- CuBe2GaSe4 (001) surface in I-42m, top layer a half layer of Be, then 2 Se, from the bulk band edges: HSE06 conduction band minimum below the vacuum level 2.88 eV
- Cs3IO5 in Cmcm, S substitutional on O, site 8g at 0.19 0.75 0.25: HSE06 (+1/0) charge transition level above the VBM 1.69 eV, (+1/0) charge transition level below the CBM 2.29 eV
- LaTaON2 (001) surface in Fmmm, top layer TaON, then LaN and, on the other side, top layer LaN, then TaON: r2SCAN γ_avg 1.52 J m-2, height of occupied surface states above the valence-band maximum (VBM) 0.23 eV, mean surface stress (f_xx + f_yy)/2 (tension positive) 0.4 N/m
- ordered crystalline InGaZnO4, H diffusing interstitially, q=+1: RPA+ on r²SCAN's orbitals (remark: this method missed its lab check) migration energy E_m parallel to [0 1 0] 0.46 eV